DFT results

monoclinic hafnium dioxide (P21/c, No. 14), Sc_Hf–Ta_Hf complex, lowest formation energy configuration for each q
functional: DD-r2SCAN
remark: the supercell may bias an open shell's anisotropy; not checked against measurements
slope of the formation energy with tensile biaxial strain in the (001) plane (charge +1, Fermi level at the valence band top): 78 meV/%
slope of the formation energy with tensile strain under uniaxial stress along [100] (charge +1, Fermi level at the valence band top): 37 meV/%

β-gallia, Be_Ga–Sn_Ga complex, lowest formation energy configuration for each q
functional: DFT (r2SCAN)
remark: the supercell may bias an open shell's anisotropy; not checked against measurements
slope of the formation energy with tensile biaxial strain in the (001) plane (charge +1, Fermi level at the valence band top): 28 meV/%
slope of the formation energy with tensile strain under uniaxial stress along [100] (charge +1, Fermi level at the valence band top): 11 meV/%

ordered Hf0.5Zr0.5O2 (Pc, No. 7), La_Zr–Ti_Hf complex, ordered alloy, lowest-energy configuration for each charge state
functional: DFT (r2SCAN)
remark: the supercell may bias an open shell's anisotropy; not checked against measurements
slope of the formation energy with tensile biaxial strain in the (001) plane (charge -2, Fermi level at the valence band top): -206 meV/%
slope of the formation energy with tensile strain under uniaxial stress along [100] (charge -2, Fermi level at the valence band top): -21 meV/%

beta-trisilicon tetranitride, B_Si–Ti_Si complex, lowest formation energy configuration for each q
functional: DD-r2SCAN
remark: the supercell may bias an open shell's anisotropy; not checked against measurements
slope of the formation energy with tensile biaxial strain in the (001) plane (charge 0): -40 meV/%
slope of the formation energy with tensile strain under uniaxial stress along [100] (charge 0, minimum over orientations): -65 meV/%
slope of the formation energy with tensile strain under uniaxial stress along [100] (charge 0, maximum over orientations): 20 meV/%

periclase (magnesia), B_Mg–Ti_Mg complex, lowest formation energy configuration for each q
functional: DD-r2SCAN
remark: the supercell may bias an open shell's anisotropy; not checked against measurements
slope of the formation energy with tensile biaxial strain in the (001) plane (charge +2, Fermi level at the valence band top, minimum over orientations): -108 meV/%
slope of the formation energy with tensile biaxial strain in the (001) plane (charge +2, Fermi level at the valence band top, maximum over orientations): -62 meV/%
slope of the formation energy with tensile strain under uniaxial stress along [110] (charge +2, Fermi level at the valence band top, minimum over orientations): -74 meV/%
slope of the formation energy with tensile strain under uniaxial stress along [110] (charge +2, Fermi level at the valence band top, maximum over orientations): -8 meV/%

monoclinic ZrO2 (P21/c), vanadium (V, which isn't a vacancy) on Zr's site, in its lowest form at each charge
functional: hybrid DFT (HSE06)
remark: the supercell may bias an open shell's anisotropy; not checked against measurements
slope of the formation energy with tensile biaxial strain in the (001) plane (charge 0): 149 meV/%
slope of the formation energy with tensile strain under uniaxial stress along [100] (charge 0): 28 meV/%

rutile stannic oxide, Al_Sn–Al_Sn complex, lowest formation energy configuration for each q
functional: HSEsol
remark: the supercell may bias an open shell's anisotropy; not checked against measurements
slope of the formation energy with tensile biaxial strain in the (001) plane (charge 0): 152 meV/%
slope of the formation energy with tensile strain under uniaxial stress along [100] (charge 0, minimum over orientations): 27 meV/%
slope of the formation energy with tensile strain under uniaxial stress along [100] (charge 0, maximum over orientations): 33 meV/%

theta-aluminium oxide (C2/m, No. 12), Hf_Al–Mg_Al complex, lowest formation energy configuration for each q
functional: DFT (r2SCAN)
remark: the supercell may bias an open shell's anisotropy; not checked against measurements
slope of the formation energy with tensile biaxial strain in the (001) plane (charge -1, Fermi level at the valence band top): -400 meV/%
slope of the formation energy with tensile strain under uniaxial stress along [100] (charge -1, Fermi level at the valence band top): -99 meV/%